- orthorhombic Pt3ZnB (platinum zinc boride) [Cmcm]: DFT (r2SCAN) formation energy -0.34 eV/atom
- orthorhombic Sc3NS3 [Pnma]: hybrid DFT (HSE06) calculated band gap 2.13 eV
- monoclinic IrV3O9 (iridium vanadium oxide) [C2/c]: r2SCAN+U volume 15.4 Å³/atom
- CaCu2O3 [Pmmn]: r2SCAN+U calculated least direct gap 1.90 eV